Calculated properties

Crystal  Space group  Method  Result
Mg3Hf5O13  R-3  r²SCAN  atomic volume 11.5 Å^3/atom
Ga1 K1 O4 Ti1  I-4, no. 82  r²SCAN  magnetic moment 0.00 μB per atom
Ca7 Co4 N12 Na5  C2, no. 5  r²SCAN  shear modulus μ 35 GPa; modulus of elasticity in tension 90 GPa
Br2 Se4 Ti3  C2/m, no. 12  GGA-PBEsol  heat of formation -1.17 eV/atom